Calculated properties

InOBr (No. 59), free holes by r2SCAN with spin–orbit coupling → Seebeck coefficient at 900 K and a carrier concentration of 1e+18 cm⁻³ 811 μV K⁻¹, Seebeck coefficient at 900 K and a carrier concentration of 1e+19 cm⁻³ 613 μV K⁻¹, Seebeck coefficient at 900 K and a carrier concentration of 1e+20 cm⁻³ 415 μV K⁻¹, Seebeck coefficient at 900 K and a carrier concentration of 1e+21 cm⁻³ 223 μV K⁻¹
Cu2HgGeTeSe3 (Cm), electrons by HSE06 with spin–orbit coupling → Seebeck coefficient at 900 K and a carrier concentration of 1e+18 cm⁻³ -225 μV K⁻¹, Seebeck coefficient at 900 K and a carrier concentration of 1e+19 cm⁻³ -225 μV K⁻¹, Seebeck coefficient at 900 K and a carrier concentration of 1e+20 cm⁻³ -111 μV K⁻¹